{"formula": "Nb₃VB₄", "sg": "Cm, #8", "xc": "RPA@r2SCAN", "excess enthalpy over a mechanical mixture of Cmcm NbB and Cmcm VB [meV atom⁻¹]": 41.67}